Simulation summary

At the revPBE level, a B2 RuHf(110) slab (9.1 Å film) shows a density of states N(E) averaged over approximately E_F ± 0.2 eV of 0.601 states/eV per atom.
According to DFT-PBEsol, a rock-salt hafnium monocarbide(001) slab (No. 225) (13.8 Å film) has a density of states N(E) averaged over approximately E_F ± 0.2 eV of 0.148 states/eV per atom.
According to DFT-PBE, tetragonal PdCo2 (No. 139) has a density of states N(E) averaged over approximately E_F ± 0.2 eV of 0.911 states/eV per atom, an average v_F of 3.589 10⁵ m/s, a spin polarization near the Fermi level of -64.33 % and a maximum site-projected spin moment of 1.875 μB.
According to DFT-PBEsol, an orthorhombic sodium cobalt oxide(010) slab (No. 59) (4.3 Å film) has a density of states N(E) averaged over approximately E_F ± 0.2 eV of 0.473 states/eV per atom, a spin polarization near the Fermi level of -56.88 % and a maximum site-projected spin moment of 1.574 μB.